First-principles data

## monoclinic Rb3Ba2NpSe6 [C2/m, No. 12]
r²SCAN+rVV10 results
mean energy of the filled neptunium 5f states measured from the valence band edge: -0.87 eV
4p-projected electron count per Se site in the occupied bands: 5.0
mean energy of the filled selenium 4p states measured from the valence band edge: -1.19 eV

## trigonal Gd2H2I3Cl [P3m1, No. 156]
r²SCAN+rVV10 results
mean energy of the filled iodine 5p states measured from the valence band edge: -1.67 eV
3p-projected electron count per Cl site in the occupied bands: 5.4
mean energy of the filled chlorine 3p states measured from the valence band edge: -3.33 eV

## rhombohedral Rb4NaPa3Se8 [R-3m, No. 166]
r²SCAN+rVV10 results
mean energy of the filled selenium 4p states measured from the valence band edge: -3.38 eV

## trigonal KTlRuBr6 [P-31c, No. 163]
r²SCAN+rVV10 results
mean energy of the filled ruthenium 4d states measured from the valence band edge: -1.74 eV
4p-projected electron count per Br site in the occupied bands: 5.3
mean energy of the filled bromine 4p states measured from the valence band edge: -2.85 eV

## monoclinic Rb2SnTeS2 [C2/m, No. 12]
r²SCAN+rVV10 results
mean energy of the filled tellurium 5s states measured from the valence band edge: -9.73 eV
5p-projected electron count per Te site in the occupied bands: 4.8
mean energy of the filled tellurium 5p states measured from the valence band edge: -0.93 eV
3p-projected electron count per S site in the occupied bands: 4.9
mean energy of the filled sulfur 3p states measured from the valence band edge: -1.93 eV

## monoclinic Sr3Sn2As4 [C2/c, No. 15]
r²SCAN+rVV10 results
mean energy of the filled arsenic 4p states measured from the valence band edge: -1.79 eV

## trigonal KMgPuBr6 [P-31c, No. 163]
r²SCAN+U results
mean energy of the filled bromine 4p states measured from the valence band edge: -2.05 eV

## orthorhombic CsMnAmSe3 [Cmcm, No. 63]
r²SCAN+rVV10 results
mean energy of the filled americium 5f states measured from the valence band edge: -0.85 eV
4p-projected electron count per Se site in the occupied bands: 4.8
mean energy of the filled selenium 4p states measured from the valence band edge: -2.42 eV

## trigonal LaAgCdAs2 [P3m1, No. 156]
r2SCAN results
mean energy of the filled cadmium 4d states measured from the valence band edge: -9.07 eV
4s-projected electron count per As site in the occupied bands: 1.6
mean energy of the filled arsenic 4s states measured from the valence band edge: -10.81 eV
4p-projected electron count per As site in the occupied bands: 4.2
mean energy of the filled arsenic 4p states measured from the valence band edge: -2.55 eV

## NaInTe2 [I4/mcm]
r²SCAN+rVV10 results
mean energy of the filled tellurium 5p states measured from the valence band edge: -1.87 eV

## tetragonal Li2TlVSe4 [I-42m, No. 121]
r²SCAN+rVV10 results
mean energy of the filled selenium 4p states measured from the valence band edge: -2.17 eV

## rhombohedral Li3CeTe3 [R-3, No. 148]
r²SCAN+rVV10 results
mean energy of the filled tellurium 5p states measured from the valence band edge: -2.14 eV